We ran r2SCAN-D4//ωB97X-D3(BJ) on gaseous In(NMe3) (name: (trimethylamine)indium) (remark: not checked against measurements) and found that its first vertical ionization energy is 4.88 eV and its adiabatic ionization energy (AIE) is 4.85 eV.

When gaseous MoHCl4 (name: tetrachlorohydridomolybdenum) is calculated with r2SCAN-D4//ωB97X-D3(BJ) (remark: not checked against measurements), the first vertical ionization energy is 8.53 eV, the adiabatic IE with rearrangement upon ionization is 8.28 eV, the E(neutral) − E(anion) with both at the neutral equilibrium geometry is 2.60 eV, the AEA is 3.29 eV and the anion VDE is 3.58 eV.

We ran ωB97M-V//ωB97X-D3(BJ) on gaseous CoF3 (name: cobalt trifluoride) (remark: not checked against measurements) and found that its first vertical ionization energy is 13.43 eV, its E(neutral) − E(anion) with both at the neutral equilibrium geometry is 3.34 eV, its AEA is 3.86 eV and its anion VDE is 4.47 eV.

We ran CCSD(T)//ωB97X-D3(BJ) on gaseous GaMe2(O2CH) (name: (formato)dimethylgallium) (remark: not checked against measurements) and found that its first vertical ionization energy is 10.26 eV, its adiabatic ionization energy (AIE) is 9.29 eV, its adiabatic electron affinity EA_ad (anion undergoes rearrangement) is 0.03 eV and its VDE of the rearranged anion is 1.81 eV.

We ran PBE0-D3(BJ)//ωB97X-D3(BJ) on gaseous Mo(EtCp)H2 (name: (ethylcyclopentadienyl)dihydridomolybdenum) (remark: not checked against measurements) and found that its first vertical ionization energy is 7.56 eV, its adiabatic IE with rearrangement upon ionization is 6.38 eV and its E(neutral) − E(anion) with both at the neutral equilibrium geometry is 0.70 eV.

When gaseous BCl(NMe2)2 (name: chlorobis(dimethylamino)borane) is calculated with B2GP-PLYP-D3(BJ)//ωB97X-D3(BJ), the first vertical ionization energy is 8.13 eV.

We ran B2GP-PLYP-D3(BJ)//ωB97X-D3(BJ) on gaseous GeHBr3 (name: tribromogermane) and found that its first vertical ionization energy is 10.58 eV.

We ran PBE0-D3(BJ)//ωB97X-D3(BJ) on gaseous C3F8 (name: octafluoropropane) and found that its first vertical ionization energy is 13.11 eV and its adiabatic ionization energy (AIE) is 11.97 eV.